Crystal & Functional & Result \\
\hline
complex of four-coordinated Cl with neighboring Ti and Si atoms in Y2O3 under Δμ(O) = −4.2 eV conditions & DFT-HSE06 & E_opt of the first trapped electron 3.57 eV; binding energy E_bind 0.489 eV \\
Sn–V_O–Sr complex (threefold O site) in HfO2 at Δμ(O) = −3 eV & DFT-HSE06 & E_opt of the first trapped electron 3.58 eV; binding energy E_bind 2.71 eV \\
3-fold coordinated V_O with a neighboring Ge atom in ZrO2 for Δμ(O) = −3 eV & r²SCAN (Freysoldt) & E_opt of the first trapped electron 3.18 eV; effective Hubbard U of the defect -0.468 eV; binding energy E_bind 0.496 eV \\